zinc-blende Ge<sub>0.5</sub>Si<sub>0.5</sub>, Ir on the Ge site, ordered host, 1×10²⁰ defects per cm³ in charge state 0, spin 2S = 1 by HSE06 (partly with r²SCAN force constants) + T-matrix and Boltzmann transport (remark: the same calculation in r2SCAN missed its lab check; leaves out scattering by the defect's spin or reorientation; from a small supercell, whose images affect the defect strongly; the real, disordered material conducts heat much less well) → avg. phonon-defect scattering rate (ΔIFC only, f = 0.5 THz) 0.21 ns⁻¹, avg. phonon-defect scattering rate (ΔIFC only, f = 1 THz) 6.1 ns⁻¹, avg. phonon-defect scattering rate (ΔIFC only, f = 1.5 THz) 150 ns⁻¹, avg. phonon-defect scattering rate (ΔIFC only, f = 2 THz) 170 ns⁻¹, avg. phonon-defect scattering rate (ΔIFC only, f = 3 THz) 55 ns⁻¹, avg. phonon-defect scattering rate (ΔIFC only, f = 4 THz) 56 ns⁻¹
4H-SiC (space group P63mc), Fe on Si's site, 4H polytype, hexagonal (h) Si site, charge +2, 2 unpaired electrons, no free-carrier scattering, 1e20 defects/cm³ by r²SCAN + T-matrix and Boltzmann transport (remark: this method missed its lab check on dopants that give free carriers; the defect's scattering is probably a little low; leaves out scattering by the defect's spin or reorientation) → avg. phonon-defect scattering rate (ΔIFC only, f = 2 THz) 0.12 ns⁻¹, avg. phonon-defect scattering rate (ΔIFC only, f = 3 THz) 0.57 ns⁻¹, avg. phonon-defect scattering rate (ΔIFC only, f = 4 THz) 1.7 ns⁻¹, avg. phonon-defect scattering rate (ΔIFC only, f = 6 THz) 7.8 ns⁻¹, avg. phonon-defect scattering rate (ΔIFC only, f = 8 THz) 38 ns⁻¹, avg. phonon-defect scattering rate (ΔIFC only, f = 12 THz) 69 ns⁻¹
ZnInGaO4 (space group R3m), Sn on Zn's site, ordered model, charge +2, no free-carrier scattering, 1e20 defects/cm³ by r²SCAN + T-matrix and Boltzmann transport (remark: this method missed its lab check on dopants that give free carriers; the defect's scattering is probably a little low; the real, disordered material conducts heat much less well) → avg. phonon-defect scattering rate (ΔIFC only, f = 0.5 THz) 0.0068 ns⁻¹, avg. phonon-defect scattering rate (ΔIFC only, f = 1 THz) 0.14 ns⁻¹, avg. phonon-defect scattering rate (ΔIFC only, f = 1.5 THz) 1.1 ns⁻¹
wurtzite ZnO (space group P63mc), Mn on Zn's site, charge +1, 4 unpaired electrons, no free-carrier scattering, 1e20 defects/cm³ by r²SCAN + T-matrix and Boltzmann transport (remark: this method missed its lab check on dopants that give free carriers; the defect's scattering is probably a little low; leaves out scattering by the defect's spin or reorientation; the longest shear waves are probably too slow) → avg. phonon-defect scattering rate (ΔIFC only, f = 0.5 THz) 0.082 ns⁻¹, avg. phonon-defect scattering rate (ΔIFC only, f = 1 THz) 0.88 ns⁻¹
β-Ga2O3 (space group C2/m), K on Ga's site, octahedral Ga site, charge -2, no free-carrier scattering, 1e20 defects/cm³ by PBEsol (partly with r²SCAN force constants) + T-matrix and Boltzmann transport (remark: the same calculation in r2SCAN missed its lab check on dopants that give free carriers; the defect's scattering is probably a little low; the longest shear waves are probably too slow) → avg. phonon-defect scattering rate (ΔIFC only, f = 1 THz) 1.1 ns⁻¹
ZB GaAs, Pt on the Ga site, N<sub>defect</sub> = 1e20 cm^-3, charge state +1, free-carrier scattering omitted by r²SCAN + T-matrix and Boltzmann transport (remark: this method missed its lab check on dopants that give free carriers; the defect's scattering is probably a little low; rough, as its electronic state depends on the k-points; rough, as its distortion may be an artifact of one k-point; sensitive to a small gap between the defect's levels) → avg. phonon-defect scattering rate (ΔIFC only, f = 0.5 THz) 3.1 ns⁻¹, avg. phonon-defect scattering rate (ΔIFC only, f = 1 THz) 280 ns⁻¹, avg. phonon-defect scattering rate (ΔIFC only, f = 1.5 THz) 99 ns⁻¹, avg. phonon-defect scattering rate (ΔIFC only, f = 2 THz) 56 ns⁻¹, avg. phonon-defect scattering rate (ΔIFC only, f = 3 THz) 71 ns⁻¹, avg. phonon-defect scattering rate (ΔIFC only, f = 4 THz) 12 ns⁻¹
monoclinic HfO2 (space group P21/c), Mn on Hf's site, charge -2, 5 unpaired electrons, no free-carrier scattering, 1e20 defects/cm³ by PBEsol (partly with r²SCAN force constants) + T-matrix and Boltzmann transport (remark: the same calculation in r2SCAN missed its lab check on dopants that give free carriers; the defect's scattering is probably a little low; leaves out scattering by the defect's spin or reorientation; the host's anharmonic force constants fit less well than usual) → avg. phonon-defect scattering rate (ΔIFC only, f = 1.5 THz) 5.7 ns⁻¹, avg. phonon-defect scattering rate (ΔIFC only, f = 2 THz) 42 ns⁻¹, avg. phonon-defect scattering rate (ΔIFC only, f = 3 THz) 87 ns⁻¹, avg. phonon-defect scattering rate (ΔIFC only, f = 4 THz) 62 ns⁻¹, avg. phonon-defect scattering rate (ΔIFC only, f = 6 THz) 83 ns⁻¹, avg. phonon-defect scattering rate (ΔIFC only, f = 8 THz) 92 ns⁻¹
AlSb (space group F-43m, No. 216), P on the Al site, q = +1, S = 1/2, n<sub>def</sub> = 1 × 10²⁰ cm⁻³, no scattering by free electrons or holes by PBEsol (partly with r²SCAN force constants) + T-matrix and Boltzmann transport (remark: the same calculation in r2SCAN missed its lab check on dopants that give free carriers; the defect's scattering is probably a little low; leaves out scattering by the defect's spin or reorientation; from a small supercell, whose images affect the defect strongly) → avg. phonon-defect scattering rate (ΔIFC only, f = 0.5 THz) 0.16 ns⁻¹, avg. phonon-defect scattering rate (ΔIFC only, f = 1 THz) 3.9 ns⁻¹, avg. phonon-defect scattering rate (ΔIFC only, f = 1.5 THz) 63 ns⁻¹, avg. phonon-defect scattering rate (ΔIFC only, f = 2 THz) 34 ns⁻¹, avg. phonon-defect scattering rate (ΔIFC only, f = 3 THz) 12 ns⁻¹
c-BAs, P interstitial defect, N<sub>defect</sub> = 1e20 cm^-3, charge state +1, free-carrier scattering omitted by PBEsol (partly with r²SCAN force constants) + T-matrix and Boltzmann transport (remark: the same calculation in r2SCAN missed its lab check on dopants that give free carriers; from a small supercell, whose images affect the defect strongly) → avg. phonon-defect scattering rate (ΔIFC only, f = 1.5 THz) 44 ns⁻¹, avg. phonon-defect scattering rate (ΔIFC only, f = 2 THz) 310 ns⁻¹, avg. phonon-defect scattering rate (ΔIFC only, f = 3 THz) 53 ns⁻¹, avg. phonon-defect scattering rate (ΔIFC only, f = 4 THz) 100 ns⁻¹, avg. phonon-defect scattering rate (ΔIFC only, f = 6 THz) 80 ns⁻¹, avg. phonon-defect scattering rate (ΔIFC only, f = 8 THz) 72 ns⁻¹
sapphire (Al<sub>2</sub>O<sub>3</sub>), Pt on the Al site, defect charge -3, Pt in a relaxed off-site position, scattering by free carriers excluded, 1e20 defects per cm³ by PBEsol (partly with r²SCAN force constants) + T-matrix and Boltzmann transport (remark: the same calculation in r2SCAN missed its lab check on dopants that give free carriers; the defect's scattering is probably a little low) → avg. phonon-defect scattering rate (ΔIFC only, f = 2 THz) 9.3 ns⁻¹, avg. phonon-defect scattering rate (ΔIFC only, f = 3 THz) 74 ns⁻¹, avg. phonon-defect scattering rate (ΔIFC only, f = 4 THz) 260 ns⁻¹, avg. phonon-defect scattering rate (ΔIFC only, f = 6 THz) 370 ns⁻¹, avg. phonon-defect scattering rate (ΔIFC only, f = 8 THz) 280 ns⁻¹, avg. phonon-defect scattering rate (ΔIFC only, f = 12 THz) 290 ns⁻¹
rock-salt MgO, B on the O site, neutral charge state, spin moment 3 μ<sub>B</sub>, defect density 1×10²⁰ cm⁻³ by r²SCAN + T-matrix and Boltzmann transport (remark: this method missed its lab check; leaves out scattering by the defect's spin or reorientation) → avg. phonon-defect scattering rate (ΔIFC only, f = 2 THz) 0.070 ns⁻¹, avg. phonon-defect scattering rate (ΔIFC only, f = 3 THz) 0.44 ns⁻¹, avg. phonon-defect scattering rate (ΔIFC only, f = 4 THz) 1.8 ns⁻¹, avg. phonon-defect scattering rate (ΔIFC only, f = 6 THz) 18 ns⁻¹, avg. phonon-defect scattering rate (ΔIFC only, f = 8 THz) 140 ns⁻¹, avg. phonon-defect scattering rate (ΔIFC only, f = 12 THz) 140 ns⁻¹
zinc-blende ZnTe, H interstitial defect, N<sub>defect</sub> = 1e20 cm^-3, charge state -1, free-carrier scattering omitted by r²SCAN + T-matrix and Boltzmann transport (remark: this method missed its lab check on dopants that give free carriers; the defect's scattering is probably a little low; rough, as an atom is too loosely held to be harmonic) → avg. phonon-defect scattering rate (ΔIFC only, f = 0.5 THz) 1.2 ns⁻¹, avg. phonon-defect scattering rate (ΔIFC only, f = 1 THz) 38 ns⁻¹, avg. phonon-defect scattering rate (ΔIFC only, f = 1.5 THz) 50 ns⁻¹, avg. phonon-defect scattering rate (ΔIFC only, f = 2 THz) 59 ns⁻¹
wurtzite AlN (space group P6<sub>3</sub>mc, No. 186), Au on the Al site, neutral charge state, spin moment 2 μ<sub>B</sub>, defect density 1×10²⁰ cm⁻³ by PBEsol (partly with r²SCAN force constants) + T-matrix and Boltzmann transport (remark: the same calculation in r2SCAN missed its lab check; leaves out scattering by the defect's spin or reorientation; rough, as its electronic state depends on the k-points; sensitive to a small gap between the defect's levels) → avg. phonon-defect scattering rate (ΔIFC only, f = 2 THz) 17 ns⁻¹, avg. phonon-defect scattering rate (ΔIFC only, f = 3 THz) 290 ns⁻¹, avg. phonon-defect scattering rate (ΔIFC only, f = 4 THz) 210 ns⁻¹, avg. phonon-defect scattering rate (ΔIFC only, f = 6 THz) 150 ns⁻¹, avg. phonon-defect scattering rate (ΔIFC only, f = 8 THz) 120 ns⁻¹, avg. phonon-defect scattering rate (ΔIFC only, f = 12 THz) 100 ns⁻¹
zinc-blende ZnSe (space group F-43m, No. 216), As on the Se site, N<sub>defect</sub> = 1e20 cm^-3, charge state -1, free-carrier scattering omitted by PBEsol (partly with r²SCAN force constants) + T-matrix and Boltzmann transport (remark: the same calculation in r2SCAN missed its lab check on dopants that give free carriers; the defect's scattering is probably a little low; the change in the bonds probably reaches beyond the atoms calculated) → avg. phonon-defect scattering rate (ΔIFC only, f = 0.5 THz) 0.0018 ns⁻¹, avg. phonon-defect scattering rate (ΔIFC only, f = 1 THz) 0.080 ns⁻¹, avg. phonon-defect scattering rate (ΔIFC only, f = 1.5 THz) 2.8 ns⁻¹, avg. phonon-defect scattering rate (ΔIFC only, f = 2 THz) 20 ns⁻¹, avg. phonon-defect scattering rate (ΔIFC only, f = 3 THz) 11 ns⁻¹